Calculated properties

Within r2SCAN+rVV10, C17H17BrO4 (space group P-1) is found to have a ΔE_hull of 238 meV/atom, a cohesive energy per atom of 4.90 eV atom⁻¹ and a ρ of 1.57 g/cm3. MnFeSi2 (space group P4/mmm) was studied in r2SCAN, where its magnetization M equals 0.17 μB/atom. Within r2SCAN+rVV10 shifted to the HSE06 gap, HfRb2Sc2Te6 (space group C2/m) is found to have a n(0) of 2.77, a high-frequency relative permittivity of 7.65, a refractive index at 589 nm of 3.44, a long-wavelength birefringence of 0.416, a Δn at 589 nm of 0.956 and an absorption threshold for vertical transitions at α = 1 μm⁻¹ of 1.83 eV. Within r2SCAN, F9Ga2In (space group P321) is found to have a mean Bader basin volume V_Bader of In of 11.8 Å³, a mean Bader basin volume V_Bader of Ga of 6.4 Å³ and a mean Bader basin volume V_Bader of F of 14.1 Å³. La8CoRh2Pt (space group P2/m) was studied in r2SCAN, where its magnetization M equals 0.01 μB/atom. Fe2MnMo (space group F-43m) was studied in r2SCAN, where its atomic volume equals 12.6 Å3/atom. Within r2SCAN, Ni3Sr3Zn (space group Cmcm) is found to have an E_form of -0.03 eV atom⁻¹. Within r2SCAN, Al2IrSc8 (space group Immm) is found to have a magnetization M of 0.31 μB/atom. Within r2SCAN, Ga6Ir5 (space group Immm) is found to have an E_form of -0.45 eV atom⁻¹. Within r2SCAN, NNiSiSr (space group P4/nmm) is found to have an interband ε2 averaged over 800–2500 nm of 12. Within r2SCAN, As4Fe4Hf3 (space group Pm) is found to have a PDOS(EF) of hafnium 5d orbitals per eV per atom of Hf of 0.32, a PDOS(EF) of iron 3d orbitals per eV per atom of Fe of 0.39, a PDOS(EF) of arsenic 4s orbitals per eV per atom of As of 0.007 and a PDOS(EF) of arsenic 4p orbitals per eV per atom of As of 0.067. Ru-99 Mossbauer data on CCaRu2Si (space group Cmcm) was studied in r2SCAN, where its isomer shift at Ru nuclei with respect to a metallic Ru absorber equals -0.11 mm/s, its eQV_zz(Ru) equals -0.74 mm/s, its Vzz at the Ru nucleus equals -9.54 ×10²¹ V/m² and its asymmetry parameter η of the Ru EFG tensor equals 0.67. Within r2SCAN, ordered Ba0.75Ca0.25 (space group Immm) is found to have an electron occupation of the 5p subshell per barium atom of 6.0 and a barycentre of the filled part of the Ba 5p band referenced to the Fermi energy of -14.61 eV. N2SiZr4 (space group Cmcm) was studied in r2SCAN, where its shear modulus equals 101 GPa, its modulus of elasticity in tension equals 257 GPa, its Poisson coefficient equals 0.27, its ρ equals 6.50 g/cm3, its bulk modulus −V(∂P/∂V) equals 184 GPa and its universal anisotropy factor AU equals 0.32. TiMn3Rh4 (space group P4/mmm) was studied in r2SCAN + SOC, where its magnetic anisotropy energy density equals -2.31 MJ/m³ and its magnetocrystalline energy equals -0.55 meV per magnetic atom. Within r2SCAN, BiLi5O5 (space group C2/m) is found to have a theoretical lowest direct energy gap with spin–orbit effects of 2.56 eV.